Simulation summary

DFT (LDA) run on TiNbAl6 [Cmmm] finished: cell volume per atom = 15.3 Å³/atom
DFT-r2SCAN run on AgPdSn [R3̄m, #166] finished: cell volume per atom = 20.4 Å³/atom
PBEsol+D3(BJ) run on Ca2MgSe3 [P-3m1] finished: cell volume per atom = 22.9 Å³/atom
rVV10 run on LaFClI [R3m, #160] finished: cell volume per atom = 27.7 Å³/atom